DFT results

HSE06 hybrid DFT gives Sn replacing Al (Sn_Al) in AlAs3In3P (space group Pm, #6) (1/4 substitution) a calculated maximum gap around the Fermi energy of 0.600 eV and a calculated E_gap (HOMO-LUMO) of 0.000 eV.
r²SCAN+D3(BJ) gives Cd replacing Zn (Cd_Zn) (site 2 of 4) in Hg2S3Se3Zn4 (space group P1, #1) (1/8 substitution) (remark: doubtful: it includes the strain energy of another functional's geometry) an energy of substitution of 0.24 eV.
r2SCAN meta-GGA gives the (101) surface of Sr3Co2O4Cl2 (space group I4/mmm) (7.6 Å film) a γ_surf of 0.80 J m⁻².
r2SCAN meta-GGA gives a thin (110)-oriented layer of Cs2NiRh2S4 (about 8 Å thick, orientation given in the ordered crystal's axes, with tellurium in place of the outermost sulfur) (remark: doubtful) a work function of 3.65 eV.
DFT-LDA predicts that Au2Ga2Y (space group I4/mmm, #139) (remark: doubtful: it includes the strain energy of another functional's geometry) has a formation energy per atom of -0.60 eV per atom.
DFT-LDA gives neutral Bi on the La site (Bi_La) in BiLaRb2Se4 (space group P2/m, #10) (32-atom supercell, referenced to the pure elements) (remark: doubtful: it includes the strain energy of another functional's geometry) an energy of formation of 4.07 eV.
r2SCAN meta-GGA gives a neutral missing Ti atom (V_Ti) (8-fold site) in Co3Ti5 (space group P6_3/mcm, #193) (supercell of 32 atoms) an average outward breathing displacement of the defect's nearest neighbours of -0.089 angstrom and a maximum displacement of a host atom from its unrelaxed position of 0.357 angstrom.
r2SCAN meta-GGA gives Ga replacing Ge (Ga_Ge) (site 2 of 2) in Ge3Sr (space group I4/mmm, #139) (1/24 substitution) an a of 7.722 angstrom, a lattice constant c of 12.16 angstrom and a relative change in volume per atom of 0.079 %.
HSE06 hybrid DFT gives Co replacing Cu (Co_Cu) in AsCu2NiS4 (space group I-42m, #121) (1/8 substitution) (remark: doubtful: it includes the strain energy of another functional's geometry) an energy of substitution of 0.96 eV.
DFT (PBEsol) predicts that Hf8Si (space group I4/mmm) has a formation energy per atom of -0.13 eV per atom.
r²SCAN+D3(BJ)-ATM predicts that a neutral missing S atom (V_S) (site 2 of 6) in Cd4HgS6Zn (space group P3m1, #156) (36-atom supercell, referenced to the pure elements) has an energy of formation of 3.50 eV.
AM05 predicts that vanadium replacing Ir in CsCl-type AlIr (1/16 substitution) has an electronic DOS in a window of about ±0.4 eV centered on the Fermi energy of 0.275 states/eV per atom, a degree of spin polarisation around E_F of -18.36 %, a net spin magnetization integrated over the cell of 2.964 μ_B and a maximum site-projected spin moment of 2.101 μ_B.
r2SCAN meta-GGA gives As3B2Ga (space group Cm, #8) a compression modulus of 111 GPa.
DFT (PBEsol) gives CN3Nb3Ti (space group R3m, #160) a wavenumber of the lowest-lying optical phonon at the Brillouin zone centre (negative if imaginary) of 118.0 cm^-1.
HSE06 hybrid DFT predicts that Al2Ga2La (space group I4/mmm, #139) has an electronic DOS in a window of about ±0.4 eV centered on the Fermi energy of 0.383 states/eV per atom.
r²SCAN+D3(BJ)-ATM gives the (110) surface of LaIr2Al3 (space group Cmcm) (18.5 Å film) a γ_surf of 1.85 J m⁻².